Calculated properties

Bi5SbTe9, neutral Te vacancy (site 7 of 9) in a sheet, 30-atom cell; GGA-PBEsol (remark: doubtful); electron affinity (EA): 4.29 eV
delta-H₄NBr, (110) slab, 8.4 Å film; PBE0@PBE; electron affinity (EA): 1.18 eV
Rb₂Se₃ in Cmc2₁, No. 36, (110) slab, 18.7 Å film; PBE+D3; electron affinity (EA): 2.77 eV
H₂Al₂SO₃, two-dimensional crystal; r2SCAN+D3(BJ)-ATM (remark: doubtful); electron affinity (EA): 0.77 eV
KSbS₂ in C2/c, No. 15, (001) slab, 8.8 Å film; r²SCAN; electron affinity (EA): 3.16 eV
WSSe in R3m, No. 160, two-dimensional crystal, 2 layers; revPBE (remark: doubtful); electron affinity (EA): 3.12 eV
Ga3PAs2 in P63mc, (10-10) surface, 6.8 Å film; GGA-PBEsol; electron affinity (EA): 3.95 eV
ordered Mg₀.₅Zn₀.₅O, (112̄0) thin film, about 8 Å thick ({110} on the underlying cubic axes); GGA-PBEsol; electron affinity (EA): 3.60 eV
wurtzite AlN in P63mc, (10-10) surface, 8.1 Å film; r²SCAN; electron affinity (EA): 2.73 eV; vs lab value: AlN (P63mc): electron affinity = 1.9 eV
ordered Ge₀.₅Si₀.₅O₂ in P4̄2₁m, No. 113, (001) slab, 5.6 Å film; GGA-PBEsol; electron affinity (EA): 5.24 eV
Si₃N₄, (0001) thin film, about 7 Å thick, with Sb for the outermost N; PBE+D3(BJ); electron affinity (EA): 3.73 eV
BiSbSeTe₂ in P2/m, No. 10, two-dimensional crystal, 2 layers; r2SCAN+D3(BJ); electron affinity (EA): 4.43 eV